First-principles data

InSbF6 (C2/m) was studied in HSE06+BSE, where its electron–hole binding energy of the lowest direct excitonic state equals 0.966 eV, its lowest bright exciton energy equals 3.934 eV and its BSE refractive index at 589 nm equals 1.837.